First-principles data

* Mg2SiTeSe3 (Cm, no. 8): r2SCAN average nearest-neighbor distance for selenium atoms 2.283 Å, average nearest-neighbor distance for tellurium atoms 2.501 Å
* SbSe2 (C2/m, no. 12): r²SCAN+D3(BJ) average nearest-neighbor distance for selenium atoms 2.478 Å
* LiSeS7 (Cm, no. 8): rVV10 average nearest-neighbor distance for selenium atoms 2.077 Å, average nearest-neighbor distance for sulfur atoms 1.952 Å
* K2HSeI (P21/m): r2SCAN average nearest-neighbor distance for selenium atoms 1.470 Å
* Cs2SrSn2Se4 (C2/m): HSE06 average nearest-neighbor distance for selenium atoms 2.709 Å
* Hf2TeSe5 (Pm): r²SCAN+D3(BJ) average nearest-neighbor distance for selenium atoms 2.543 Å, average nearest-neighbor distance for tellurium atoms 2.584 Å